pyrite-type SnO₂ (No. 205), Pt-for-Sn substitution, substituted fraction x = 1/16 | hybrid DFT (HSE06) | theoretical max. energy gap near EF: 2.381 eV | theoretical energy gap between occupied and unoccupied states: 2.381 eV; vs measured: undoped SnO2 (phase not stated): band gap = 3.6 eV (macroscopic bulk)
NiIrScMg (No. 216), Fe-for-Ir substitution, substituted fraction x = 1/8 | r2SCAN+rVV10 | electronic DOS in a window of about ±0.4 eV centered on the Fermi energy: 0.434 states/eV per atom
Al₇Cu₃Ni₄ (No. 38), Cd-for-Cu substitution (site 2 of 3), 16.7% Cd doping | DFT (r2SCAN) | electronic DOS in a window of about ±0.4 eV centered on the Fermi energy: 0.272 states/eV per atom
Sn₂CdPbS₄ (No. 6), neutral Sn vacancy (3-fold site), supercell of 32 atoms | rVV10 | theoretical max. energy gap near EF: 0.203 eV | theoretical energy gap between occupied and unoccupied states: 0.203 eV
ZrY₂Mg₆ (No. 191) | PET-OMat-S (machine-learned potential) | arithmetic mean of the Voigt and Reuss shear moduli: 27.43 GPa | Young's modulus (Voigt–Reuss–Hill average): 67.83 GPa | single-crystal elastic constant C11: 93.73 GPa | single-crystal elastic constant C12: 21.77 GPa | single-crystal elastic constant C13: 23.18 GPa | single-crystal elastic constant C33: 66.77 GPa
Cr₃W₂V(110) slab (No. 123), t_film = 4.2 Å | hybrid DFT (HSE06) | electronic DOS in a window of about ±0.2 eV centered on the Fermi energy: 1.042 states/eV per atom
ordered Mo₁.₅W₁.₅Si (No. 155) | hybrid DFT (HSE06) | bulk modulus B0: 293 GPa
Ga₂CuAu₄Sr (No. 166), Cd-for-Cu substitution, substituted fraction x = 1/4 | DFT-PBEsol | substitution energy E_sub: 0.04 eV
Pt₄NiU (No. 216) | DFT-PBEsol | formation energy per atom: -0.38 eV/atom
GaAu₂Zr(110) slab (No. 225), t_film = 11.6 Å | WC (remark: doubtful: it includes the strain energy of another functional's geometry) | E_surf: 1.22 J/m2
MnCr2O8 (P-3) | rVV10 | formation energy per atom: -1.80 eV/atom
BaGeO3 (P212121) | DFT (r2SCAN) | lattice constant a: 4.625 Å | b-axis lattice constant: 5.735 Å | c: 12.88 Å | calculated density: 5.018 g/cm^3 | nearest-neighbor distance averaged over all atoms: 1.923 Å | minimum nearest-neighbour distance: 1.720 Å; vs measured: BaGeO3 (hexagonal): density = 4.73 g/cm³
Mo₁₃Nb₃ (No. 38) | DFT (r2SCAN) | electronic DOS in a window of about ±0.4 eV centered on the Fermi energy: 0.518 states/eV per atom
IrScY(001) slab (No. 62), t_film = 4.3 Å | HSEsol | theoretical bandgap energy: 0.00 eV
Ru2Al3 (I4/mmm), Si substituting for Ru, 1 in 10 | DFT-PBEsol | electronic DOS in a window of about ±0.4 eV centered on the Fermi energy: 0.315 states/eV per atom
TlBi2Cl7 (P-1), neutral Cl vacancy (site 2 of 7), 40-atom cell, from the pure elements | DFT-PBEsol | formation energy E_f: 2.64 eV
NiVSrAs₂ (No. 119), Pt-for-Ni substitution, substituted fraction x = 1/5 | DFT (r2SCAN) | electronic DOS in a window of about ±0.4 eV centered on the Fermi energy: 0.473 states/eV per atom | electron spin polarization in an energy window around EF: 36.71 % | M_tot per cell: 6.205 μ_B | highest spin moment of any atom: 1.611 μ_B
Ti4InSnC2 (P-6m2), (11-20) surface, 7.8 Å film | hybrid DFT (HSE06) (remark: doubtful: it includes the strain energy of another functional's geometry) | E_surf: 2.27 J/m2
TiMo8 (C2/m), (100) surface, 12.0 Å film | DFT-PBEsol | electronic DOS in a window of about ±0.2 eV centered on the Fermi energy: 0.643 states/eV per atom
Cr₄LaSe₈ (No. 166), vanadium-for-Cr substitution (site 2 of 2), substituted fraction x = 1/8 | DFT-PBEsol | substitution energy E_sub: -0.67 eV
V₃Sc₂O₈ (No. 12) | DFT-PBEsol | magnetic moment per atom: 0.38 μB per atom
VAg₃S₃Se (No. 160), Pb-for-Ag substitution, substituted fraction x = 1/12 | hybrid DFT (HSE06) | substitution energy E_sub: -0.42 eV
GaMoO₄ (No. 109) | hybrid DFT (HSE06) | theoretical max. energy gap near EF: 2.047 eV | theoretical energy gap between occupied and unoccupied states: 2.047 eV | highest spin moment of any atom: 0.623 μ_B
FrHClBr (No. 6), neutral Br vacancy, supercell of 32 atoms | r2SCAN+D3(BJ)-ATM | theoretical max. energy gap near EF: 2.710 eV | theoretical energy gap between occupied and unoccupied states: 2.710 eV